* Zr4CuSnC2 (P-6m2): DFT (PBEsol) formation energy -0.67 eV per atom
* In4GaP2Sb3 (R3m): PET-OMat-S (machine-learned potential) formation energy -0.12 eV per atom
* Nb8WTa (P-1, no. 2): DFT (PBEsol) density of states within about 0.4 eV of the Fermi level 1.250 states/eV per atom, shear modulus (Hill average) 41.86 GPa, Young's modulus (Hill average) 117.2 GPa, highest zone-centre vibration of the computed cell 214.5 cm⁻¹, energy of mixing from WNb4 and TaNb4 in the C2/m structure -4.854 meV/atom, Poisson's ratio (Hill average) 0.400
* ordered Zr4Al0.5In0.5 (P4/m, no. 83): DFT (r2SCAN) lattice constant a 7.252 Å, lattice constant c 4.227 Å, density 6.509 g/cm³, mean distance to the nearest neighbour 3.059 Å
* ZnHf4O2S (P-6m2, no. 187): MS-PBEl density of states within about 0.2 eV of the Fermi level 0.639 states/eV per atom
* Ru2Ni2LaBaGe4 (C222, no. 21): MACE-MPA-0 (machine-learned potential) lowest optical phonon at the zone centre (negative if imaginary) 58.69 cm⁻¹
* hexagonal GeSb4Te7: HISS calculated band gap 0.61 eV; vs experimental value: GeSb4Te7 (amorphous): optical gap 0.5 eV (film, optical transmission)
* NaKCsH2F (I4mm, no. 107): r²SCAN+D3(BJ) mean electronic relative permittivity 2.462, long-wavelength refractive index (mean over directions) 1.569, birefringence (extraordinary less ordinary index) 0.006
* BaSiF6 (Fm-3m), +3% biaxial strain in the (001) plane: DFT (r2SCAN) lowest optical phonon at the zone centre (negative if imaginary) 34.08 cm⁻¹, mean electronic relative permittivity 1.716, long-wavelength refractive index (mean over directions) 1.310, birefringence (extraordinary less ordinary index) 0.006
* ZrY2As3 (I4/mmm, no. 139): DFT (PBEsol) (remark: without LO-TO splitting) highest zone-center phonon 231 cm⁻¹
* ordered In0.5Al0.5Sn (P4/mmm, no. 123): rev-vdW-DF2 formation energy 0.07 eV per atom
* NaSbOCl4 (C2/m): r²SCAN+D3(BJ) (remark: without LO-TO splitting) highest zone-center phonon 810 cm⁻¹